compound; space group; case; theory; remark; result
formation of Hhfac* and NH2* from hfac* and NH3* on Rh(111); -; Hhfac: hexafluoroacetylacetone (enol), hfac: hexafluoroacetylacetonate; harmonic transition-state theory on RPBE//rev-vdW-DF2; a lower minimum lies just before the saddle; "log10 of the forward rate constant in s⁻¹ (200 °C, per site at unit coverages) 3.4; log10 of the forward rate constant in s⁻¹ (300 °C, per site at unit coverages) 4.9; log10 of the forward rate constant in s⁻¹ (400 °C, per site at unit coverages) 6.0"
Si(110) surface with all other sites capped by H; -; band of the rock of SiH3 bonded to Si (2 modes per cell) at the reacting site before the step SiH3* → SiH* + H2(g) (at two bonded surface atoms (Si-SiH3 and Si-H)), 1.3 nm² cell; rev-vdW-DF2; -; harmonic wavenumber (intensity-weighted mean) 506 cm-1
amorphous SiO2 with 4.1 Si-CH3 groups/nm²; -; "C atom (in a molecule with no bond to the surface; bonded to 3 H and N; one of 6 alike) of intact adsorbed ZrCp(NMe2)3, coverage 0.69 per nm²"; HSE06 ΔSCF on r²SCAN+rVV10 geometries; "its lab check passed, but had no case like this; one small patch, and a learned potential made the glass"; core-level C 1s binding energy (from the vacuum level of the adsorbate-free surface, calibrated to one measured line) 289.93 eV
InGaZnO4 (amorphous); -; "O vacancy (charge +1; the missing O was bonded to 2 In and 1 Ga; nearest metals Ga at 1.9 Å, In at 2.1 Å, In at 3.0 Å, Ga at 3.7 Å and Ga at 3.7 Å)"; LAK on r²SCAN geometries; "not checked against measurements; a learned potential made the glass; it may ionize in a larger cell; this form is never the stable one in HSE06"; "standard deviation of the whole ESR pattern from In, Ga and H hyperfine splittings 104.0 mT; standard deviation of the whole ESR pattern from In, Ga and H hyperfine splittings (without the nucleus that adds most) 63.8 mT; participation ratio of the spin (as a share of a cell of about 170 atoms) 0.043"
BaSb2; P21/m; r2SCAN structure, axes b < a < c; r²SCAN with spin–orbit coupling + Boltzmann transport with a constant mean free path; "not checked against measurements; without dispersion, so weakly bound layers or chains may lie too far apart; its Fermi surface is small, so slight doping could change this greatly"; "transverse orbital magnetoresistance Δρ/ρ (averaged over three axes, with field times mean free path at 100 T nm) 4.7 %; transverse orbital magnetoresistance Δρ/ρ (averaged over three axes, with field times mean free path at 1000 T nm) 180 %; longitudinal orbital magnetoresistance Δρ/ρ (averaged over three axes, with field times mean free path at 100 T nm) 1.4 %; longitudinal orbital magnetoresistance Δρ/ρ (averaged over three axes, with field times mean free path at 1000 T nm) 16 %"
gas-phase reaction Be(NEtMe)2 → BeH(NEtMe) + MeN=CHMe; -; -; PBE0-D3(BJ); -; "magnitude of the transition state's imaginary frequency 181 cm-1; C-H distance in the transition state (breaking bond) 2.029 Å; Be-N distance in the transition state (breaking bond) 1.771 Å; Be-H distance in the transition state (forming bond) 1.405 Å"
a vacancy of Ti in amorphous TiB2; -; mean over sites; RPBE on r²SCAN geometries; "not checked against measurements; a learned potential made the glass; sites were chosen for an easy hop of the host's atom"; formation energy (against bulk Ti) 3.12 eV
Zr(NMe2)4 adsorbed on hydroxylated hexagonal La2O3(0001), with 10.0 OH per nm²; -; coverage 0.83 per nm², intact; r²SCAN+rVV10; "one of several forms of this termination; the surface is metastable, as it has a lower form"; "shortest bond from adsorbate Zr to surface O 2.21 Å; shortest hydrogen bond (O-H···N, from the surface's H to the acceptor) 1.80 Å; largest change in Zr-N bond length on adsorption 0.218 Å; largest change in C-N bond length on adsorption -0.016 Å; largest change in C-H bond length on adsorption 0.013 Å"
Al(CH3)F* decomposition to AlF* + CH3* on an Al-terminated γ-TiAl(110) slab; -; -; optB88-vdW//rev-vdW-DF2; "the same calculation in rev-vdW-DF2 missed its lab check; only an estimate, as no saddle converged; the top lies below the separated reactants or products"; activation barrier from the adsorbed reactant 0.53 eV
MoF3* → MoF2* + F* on Mo(111); -; -; rev-vdW-DF2; this method puts whole depositions too far uphill; reaction energy (each species adsorbed separately) 0.00 eV
gas-phase dissociative ionization e⁻ + RhCp(CO)(OH2) → Rh(CO)(OH2) + Cp⁺ + 2 e⁻; -; -; r²SCAN-D4//ωB97X-D3(BJ); not checked against measurements; thermochemical threshold energy at 0 K 11.06 eV
Ir; Fm-3m; isolated 0.68 nm thick (110) slab, 5 atomic layers, with 9.5 H atoms/nm² adsorbed in an ordered layer on the top face, 300 K, current along [1-10]; PBEsol + non-self-consistent spin-orbit coupling on rescaled r²SCAN geometries; "not checked against measurements; functionals differ widely on its moments"; "ballistic conductance per width 13.5 G₀/nm; ballistic conductance per cross-sectional area 1.54 ×10¹⁵ S/m²; ratio to the bulk's ballistic conductance per area 0.795; ratio to the bulk's conductivity (at the same constant relaxation time) 0.450; ratio to the clean film's ballistic conductance (along the same crystal direction) 1.14"
HI/a-HfO2 with 6.7 surface OH groups per nm²; -; coverage 0.84 per nm², reacted: split into I (on Hf) and H (on O), 1 I-H bond opened; HSE06-D3//r²SCAN+rVV10; "not checked against measurements; one small patch, and a learned potential made the glass; other products may be lower"; reactive adsorption energy from the gas (negative if exothermic) -1.76 eV
wurtzite CoO(0001) with 5.7 bridging OH per nm² (a model of cobalt's native oxide); -; ethanol adsorbed, 1.40 nm² cell; HSE06-D3(BJ)//r²SCAN+rVV10; "not checked against measurements; includes a rearrangement of the surface"; molecular adsorption energy (negative if bound) -1.13 eV
bare (100) face of TiN; -; "bis(cyclopentadienyl)ruthenium adsorbed on a full inhibitor layer of 3-hexyne (bound by hexyne → C6H9* + ½ H2; 2.8 per nm²), less one molecule per cell,, 1.78 nm² cell"; rev-vdW-DF2//r²SCAN+rVV10; not checked against measurements; molecular adsorption energy (negative if bound) -0.77 eV
Ta(HCl)(NH2)Cl adsorbed on (10-11)-oriented ε-TaN terminated by nitrogen atoms; -; -; RPBE//rev-vdW-DF2; "the same calculation in rev-vdW-DF2 missed its lab check; some starts fell apart, so it may be short-lived"; formation energy (against Ta(s), HCl(g), NH3(g) and H2(g)) -2.36 eV
antipolar orthorhombic (Pbca) HfO2 with Sr on 3.12% of the cation sites and compensating vacancies on 1.56% of the O sites; -; clamped to the polar phase's (111) plane at -2% biaxial strain, in its own lowest orientation, one quasi-random Hf31SrO63 cell; DFT-r2SCAN; not checked against measurements; "shortest edge of the pseudocubic cell 4.984 Å; middle edge of the pseudocubic cell 5.056 Å; longest edge of the pseudocubic cell 5.208 Å"
free pair of neutral nitrogen and chlorine atoms; -; lowest electronic state found, spin-unrestricted; scalar-relativistic r²SCAN; -; "net number of unpaired spins (0.35 Å apart) 0.00; net number of unpaired spins (0.4 Å apart) 0.00; net number of unpaired spins (0.45 Å apart) 0.00; net number of unpaired spins (0.5 Å apart) 0.00; net number of unpaired spins (0.6 Å apart) 2; net number of unpaired spins (0.7 Å apart) 2"
the reaction CH3NH2* → CH3* + NH2* on Si-terminated PtSi(011) (axes b < a < c); -; -; optB88-vdW//rev-vdW-DF2; the same calculation in rev-vdW-DF2 missed its lab check; "activation barrier from the adsorbed reactant 1.64 eV; energy of the transition state relative to the gas-phase reactant 0.14 eV"
O interstitial at the Σ9 (221)[1-10] symmetric tilt GB of RuAl (CsCl structure); -; 1.25 solute atoms per nm²; LAK + Landauer transport; "the same calculation in r2SCAN missed its lab check on pure metals' clean boundaries; may not be converged"; "specific resistance added to the clean boundary's 0.162 fΩ m²; specific resistance 1.06 fΩ m²; mean electron reflection probability 59.4 %; Landauer conductance per area 0.5588 ×10¹⁵ S/m²"
cubic diamond (C); -; interstitial boron atom (B_i), in the lowest form on its migration path; DFT-PBEsol; the same calculation in r2SCAN missed its lab check; "relaxation volume (charge -1, Fermi level at the valence band top) 12.3 Å³; relaxation volume (charge -1, Fermi level at the conduction band bottom) 11.5 Å³"
OH adsorbed on bare rutile SnO2(110); -; coverage 0.78 per nm², intact; r²SCAN+rVV10; -; "deformation energy of the surface 0.71 eV; deformation energy of the adsorbate 0.00 eV; interaction energy of the deformed adsorbate and surface -2.43 eV; nonlocal dispersion term of the adsorption energy -0.14 eV; zero-point energy change on adsorption 0.13 eV; highest harmonic wavenumber of the adsorbate 3770 cm-1"
CH3C(CH)CH3 adsorbate on the mixed molybdenum/nitrogen termination of beta-Mo2N(001); -; -; rev-vdW-DF2; "this method missed its lab check; some starts fell apart, so it may be short-lived"; formation energy (against CH4(g) and H2(g)) 2.29 eV
the reaction CH3CH2CH2* → CH3CHCH2* + H* on Ni(111); -; -; rev-vdW-DF2; -; "C-H distance in the transition state (breaking bond) 1.46 Å; magnitude of the transition state's imaginary frequency (rigid slab) 847 cm-1; net Bader charge on the adsorbate in the transition state -0.25 e; zero-point correction to the forward barrier -0.11 eV"
a-SiC:H (42 at.% H, Si40C44H60); -; reaction Si-CH3 + NH3 → Si-NH2 + CH4 of one molecule with one Si-CH3 bond, at one 1.86 Å bond picked for a low product, with the attacked Si bonded to 4 C, and the leaving C to 3 H and 1 Si at angles of 107°, 113° and 114° to the bond; r²SCAN on r²SCAN+rVV10 geometries; "the same calculation in r2SCAN+rVV10 missed its lab check on reaction energies; the glass is a bond-switching model"; reaction energy (from the free gas and the empty glass, with the by-product removed to the gas, negative if favourable) -0.88 eV
an isolated pair of neutral N and Se atoms; -; lowest electronic state found, relative to the separate atoms; scalar-relativistic MP2; not checked against measurements; "interaction energy (0.125 Å apart) 11205.0 eV; interaction energy (0.15 Å apart) 8062.2 eV; interaction energy (0.2 Å apart) 4610.9 eV; interaction energy (0.25 Å apart) 2937.7 eV; interaction energy (0.3 Å apart) 2001.6 eV; interaction energy (0.35 Å apart) 1368.7 eV"
gaseous BBr3(py)⁺; -; doublet, cation of: tribromo(pyridine)boron; ωB97X-D3(BJ); -; largest Br-B-N angle 117 degrees
amorphous InGaZnO_x (In/Ga/Zn molar ratio 1/3/2); -; "O atom (neighbours Ga at 1.86 Å (which has 4 O), Ga at 1.88 Å (4 O), Zn at 1.95 Å (4 O); 2.39 Å from the defect) at an O vacancy (charge 0; the missing O was bonded to 2 In, 1 Ga and 1 Zn; nearest metals In at 1.8 Å, In at 1.9 Å, Ga at 2.2 Å, Zn at 2.5 Å and Ga at 3.6 Å), 1 eV broadening, energy scale calibrated to ZnO's measured peak"; LAK with a full core hole on r²SCAN geometries; "not checked against measurements; a learned potential made the glass"; "peak cross-section of the O K-edge absorption (1st of 3 peaks) 1.17 Mb; peak cross-section of the O K-edge absorption (2nd of 3 peaks) 0.53 Mb; peak cross-section of the O K-edge absorption (3rd of 3 peaks) 0.46 Mb"
Ni(cyclo[CCHCHCHCH])(NO) adsorbed on Si-terminated NiSi2(111); -; -; rev-vdW-DF2; -; "longest C-C bond length within the adsorbate 1.45 Å; Ni-N bond length within the adsorbate 1.91 Å; N-O bond length within the adsorbate 1.43 Å"
atomic H overlayer on the Al-Sc co-terminated (111) face of Al3Sc; -; 1.16 nm² cell; rev-vdW-DF2; not checked against measurements; mean formation energy per adsorbate (23.2 per nm², against H2(g)) 0.02 eV
formation of AlC6H16N(g) from 1/2 Al2(NiPr2)2H4(s); -; molecular crystal, space group C2/c, 2 formula units per primitive cell; rev-vdW-DF2; "this method missed its lab check on differences between like compounds; probably too high, as the crystal has no thermal expansion or disorder; a very soft mode may overstate the entropy and pressure"; sublimation entropy at 298 K and 1 bar 221 J/(mol K)
the gas-phase oxidative addition PtCl2(CO)2 + CH3CH2I → Pt(C2H5)Cl2I(CO)2; -; -; PBE0-D3(BJ)//ωB97X-D3(BJ); the same calculation in ωB97M-V missed its lab check on transition metals' reaction enthalpies; reaction enthalpy at 298 K 55.7 kJ/mol